Simulation summary

GW (G0W0@HSE06) predicts that an As atom occupying an O lattice site in cubic Y2O3 (sublattice concentration 1/24) has a calculated largest gap near EF of 2.580 eV and a calculated ε(lowest unoccupied) − ε(highest occupied) of 2.580 eV. When undoped Y2O3 (Ia-3) is measured, the band gap is 5.6 eV (approximate value).
HSE06+D3(BJ) predicts that rhombohedral Po2Bi2Se in No. 166 has a calculated largest gap near EF of 0.265 eV and a calculated ε(lowest unoccupied) − ε(highest occupied) of 0.265 eV.